First-principles data

Calculations on Hg4SSeTe2 (Amm2, #38) with Stillinger-Weber (force field) yield a shear modulus (VRH average) of 16.36 GPa, an aggregate Young's modulus Y (VRH) of 44.15 GPa, a νH of 0.349, a vL (polycrystal) of 2.954 km s⁻¹, a S-wave velocity of the polycrystalline material of 1.421 km s⁻¹ and a Debye temperature (elastic) of 153.2 K.